| crystal | space group | case | method | ionization potential [eV] |
|---|---|---|---|---|
| FeAsSe | P21/c | (001) surface, 10.8 Å film | r2SCAN | 5.1 |
| Hg2SiS4 | I-42m | (101) surface, 10.1 Å film | LDA | 6.3 |
| UB2O6 | - | atomically thin sheet | HSE06 | 9.3 |
| Ca2RhF8 | C2/m | (001) surface, 4.2 Å film | r²SCAN+D3(BJ) | 8.3 |